Computed values

compound, space group, theory, B0 [GPa]
VNbC₂, #174, PET-OMAD-S (machine-learned potential), 252
Zn₂GeSiN₄, #7, DFT-PBEsol, 194
CoPdGeSi, #99, DFT-PBE, 153
Pt8SiGe3, P4/mmm, DFT-PBE, 184